DFT results

Crystal  Symmetry  Theory  Result
sodalite-type Al6Sr4O12Te  -  an optimally tuned hybrid (PBE-based, with a spin-orbit correction)  offset of the lowest direct gap above the band gap, calculated with the optimally tuned hybrid 0.00 eV
CaO  -  an optimally tuned hybrid (PBE-based)  offset of the lowest direct gap above the band gap, calculated with the optimally tuned hybrid 0.43 eV; optimally tuned αSR 28.0 %; spread of the WF selected for tuning 1.14 Å²
AlCdCuTe3  Cm, No. 8  an optimally tuned hybrid (PBE-based, with a spin-orbit correction)  offset of the lowest direct gap above the band gap, calculated with the optimally tuned hybrid 0.00 eV
CaC2  I4/mmm, No. 139  an optimally tuned hybrid (PBE-based)  offset of the lowest direct gap above the band gap, calculated with the optimally tuned hybrid 1.22 eV; optimally tuned αSR 37.3 %; spread of the WF selected for tuning 1.70 Å²